Q: What does r²SCAN give for rhombohedral Ti2CdSi [R-3m]?
A: The density of states within about 0.4 eV of the Fermi level is 0.691 states/eV per atom.

Q: What does r²SCAN give for PtGaSi [P4/nmm]?
A: The density of states within about 0.4 eV of the Fermi level is 0.319 states/eV per atom.

Q: What does DFT-LDA give for monoclinic ScCdMgN [P2/c] (2/2 SL)?
A: The density of states within about 0.4 eV of the Fermi level is 0.696 states/eV per atom.

Task: estimate the r²SCAN result for rhombohedral NiMnPdCo [R3m] (1/1 SL).
Answer: density of states within about 0.4 eV of the Fermi level 0.827 states/eV per atom, spin polarisation near the Fermi level -62.38 % and largest spin moment on one atom 3.796 μB

Q: What does DFT-LDA give for tetragonal AlInZrTa [P4mm]?
A: The density of states within about 0.4 eV of the Fermi level is 0.544 states/eV per atom.

Task: estimate the r²SCAN result for tetragonal Ag2BaGe2 [I4/mmm].
Answer: density of states within about 0.4 eV of the Fermi level 0.353 states/eV per atom

Q: What does GGA-PBEsol give for tetragonal GaFeMn2 [P4/mmm]?
A: The density of states within about 0.4 eV of the Fermi level is 0.885 states/eV per atom, the spin polarisation near the Fermi level is 13.52 %, the shear modulus (Hill average) is 80.51 GPa, the Young's modulus (Hill average) is 211.3 GPa, the elastic constant C11 is 302.0 GPa and the elastic constant C12 is 92.25 GPa.

Q: What does TASK give for L21 GaCo2Fe?
A: The density of states within about 0.4 eV of the Fermi level is 0.522 states/eV per atom, the spin polarisation near the Fermi level is -42.38 % and the largest spin moment on one atom is 3.040 μB.

Task: estimate the GGA-PBEsol result for tetragonal PtFe2Nb [P4/mmm].
Answer: density of states within about 0.4 eV of the Fermi level 0.893 states/eV per atom, spin polarisation near the Fermi level -50.91 %, largest spin moment on one atom 1.644 μB and orbital moment of the most magnetic element 0.044 μB

Q: What does OFR2 give for orthorhombic ordered Ta0.5Nb0.5RuCoPt [Pmmm] (1/1 SL)?
A: The density of states within about 0.4 eV of the Fermi level is 0.743 states/eV per atom.

Q: What does mBEEF give for monoclinic Sn2Pd3Ni3 [P2_1/m] (2/2 SL)?
A: The density of states within about 0.4 eV of the Fermi level is 0.681 states/eV per atom.

Q: What does GGA-PBEsol give for tetragonal BiTaZr2 [P4/mmm]?
A: The density of states within about 0.4 eV of the Fermi level is 0.707 states/eV per atom.

Task: estimate the HISS result for tetragonal Cd6YLa [P4/nmm] (2/2 SL) (remark: doubtful: the k-mesh, or the interpolation on it, may be too coarse).
Answer: density of states within about 0.4 eV of the Fermi level 0.291 states/eV per atom

Task: estimate the MS-PBEl result for Nb4FeCu [P4/nbm] (1 + 1 superlattice).
Answer: density of states within about 0.4 eV of the Fermi level 1.016 states/eV per atom

Task: estimate the GGA-PBEsol result for orthorhombic IrNiGe2 [Pmc2_1] (1/1 SL).
Answer: density of states within about 0.4 eV of the Fermi level 0.329 states/eV per atom

Task: estimate the LDA (VWN) result for trigonal VNbTe4 [P-3m1] (1/1 SL).
Answer: density of states within about 0.4 eV of the Fermi level 0.772 states/eV per atom, spin polarisation near the Fermi level 10.59 % and largest spin moment on one atom 0.677 μB